Computed values

## ordered CaSiAs0.5P1.5 (space group #35)
hybrid DFT (HSE06) results
computed Eg: 0.34 eV

## RhMn2Ti3 (space group #123)
DFT (r2SCAN) results
computed Eg: 0.00 eV

## hydrogen pentasulfide (space group #15)
DD-RSH-CAM results
computed Eg: 4.75 eV

## V2HoCaO6 (space group #7)
hybrid DFT (HSE06) results
remark: 4f levels left out
computed Eg: 2.00 eV